Simulation summary

Formula; Symmetry; System; Method; Specific surface energy [J/m^2]
(110) Al2CuRu surface; P4/mmm, no. 123; 10.7 Å film; MACE-MPA-0 (machine-learned potential); 1.60
(110) cristobalite-like germanium diselenide surface; I-42d, no. 122; 10.2 Å film; PBEsol; 0.52
(110) GeMoSi surface; I4mm, no. 107; 4.6 Å film; MACE-MPA-0 (machine-learned potential); 1.55
PdNiGe; P4/nmm; (001) surface, 6.2 Å film; PBEsol; 1.27
(10-10) CHf3N2 surface; P-3m1, no. 164; 5.5 Å film; LDA; 3.36
AgGaSeTe; Cc; (010) surface, 8.6 Å film; PET-OMAD-S (machine-learned potential); 0.29
TaWO4; Cmmm; (100) surface, 10.5 Å film; PBEsol; 1.59
(010) PtSi2Zr surface; Pmc21, no. 26; 20.8 Å film; PBEsol; 2.52